1. SrInSiH (#156): GGA-PBEsol electron band mass 0.26 mₑ
2. ordered MgS0.6Se0.4 (#8), +2.4% (001) biaxial strain: r2SCAN meta-GGA a 13.88 Å, unit-cell parameter b 4.182 Å, unit cell dimension c 9.970 Å, mass density 2.548 g/cm³, mean distance to the closest neighbouring atom 2.490 Å, shortest Mg–neighbor distance in the first coordination shell 2.463 Å
3. Cs2Na2HgP2 (#166): r2SCAN+D3(BJ) (remark: without LO-TO splitting) top zone-centre optical mode 343 cm^-1
4. YScCTe (#187): HSE06 hybrid DFT average DOS within approximately ±0.2 eV of the Fermi level 0.108 states/eV per atom, Hill-averaged shear modulus GH 63.30 GPa, Young's modulus (Voigt–Reuss–Hill average) 156.9 GPa, single-crystal elastic constant C11 172.3 GPa, single-crystal elastic constant C12 64.03 GPa, single-crystal elastic constant C13 57.51 GPa
5. Ag3SbO4 (#218), uniaxially strained by -2% along [110]: GGA-PBEsol (remark: without LO-TO splitting) top zone-centre optical mode 625 cm^-1
6. Ti5Nb3 (#123): r2SCAN+D3(BJ)-ATM average DOS within approximately ±0.2 eV of the Fermi level 1.678 states/eV per atom
7. In3Ga2Al2Sb7 (#160): GGA-PBEsol formation energy -0.08 eV atom⁻¹
8. TaW5 (#65), at p = 3 GPa: CHGNet 0.3.0 (machine-learned potential) lowest q = 0 optical phonon frequency ν_opt (minus sign if imaginary) 59.55 cm^-1
9. bismuth tetratitanate (#12), +2% biaxial strain in (001), no Poisson relaxation: DD-r2SCANH computed lowest direct bandgap 4.275 eV
10. ScPt2Zn3 (#191), +0.5% (0001) biaxial strain: GGA-PBEsol mean atomic volume 16.0 Å³ per atom
11. HfSnO4 (#65), at p = 6 GPa: r2SCAN meta-GGA longest center-to-vertex distance in the Sn coordination polyhedron 2.064 Å, ΔV/V0 -2.559 %
12. LiLuC (#216): PET-OMAD-S+D3(BJ) (machine-learned potential) formation energy -0.16 eV atom⁻¹
13. Hg2Zn4S3Se3 (P3m1), -1% uniaxial strain along [0001]: GGA-PBEsol ΔE vs. the undeformed cell 0.657 meV/atom, σ (uniaxial, tension positive) -0.922 GPa
14. RuIr5 (#65): MS1 computed VBM–CBM gap 0.00 eV
15. CaLa2SnO6 (#146): GGA-PBEsol computed lowest direct bandgap 4.079 eV
16. iodine dioxide fluoride (#9), +3% (010) biaxial strain: r2SCAN+D3(BJ) (remark: doubtful: it relaxed to a cell whose proportions differ from the given one's by over 8%) ΔE vs. the undeformed cell 3.225 meV/atom, mean in-plane stress (negative in compression) 1.039 GPa
17. Mg2ZrTiO6 (C2/m): AM05 mh* (harmonic average over directions) 1.038 mₑ
18. K2SnCl2I4 (#12): PET-OMat-S+D3(BJ) (machine-learned potential) mean atomic volume 36.1 Å³ per atom
19. Nb2SnSSe5 (#156): HSE06+D3(BJ) formation energy -0.75 eV atom⁻¹
20. LiTiPdTl (#216): BEEF-vdW single-crystal elastic constant C44 63.23 GPa, Poisson's ratio from the Hill-averaged bulk and shear moduli 0.325, longitudinal wave speed cL in a polycrystal 3.975 km s⁻¹, shear sound speed (polycrystalline) 2.023 km s⁻¹, Debye temperature from elastic constants 262.8 K
21. caesium aluminate (#141): mBEEF formation energy -2.80 eV atom⁻¹
22. Cs2BaCaZnSe4 (#8): GGA-PBEsol Hill-averaged shear modulus GH 9.50 GPa, Young's modulus (Voigt–Reuss–Hill average) 24.26 GPa, ω_max(Γ) of the simulation cell 259.6 cm^-1, mixing energy relative to Cs2BaZn2Se4 and Cs2BaCa2Se4 in the C2/m structure 6.326 meV/atom, Poisson's ratio from the Hill-averaged bulk and shear moduli 0.277, longitudinal wave speed cL in a polycrystal 2.660 km s⁻¹
23. ordered Cd0.75Zn0.25Se (#160), at p = 4 GPa: Stillinger-Weber (force field) lowest q = 0 optical phonon frequency ν_opt (minus sign if imaginary) 51.52 cm^-1
24. MgCdHg2Te4 (#111): revTPSS electron band mass 0.05 mₑ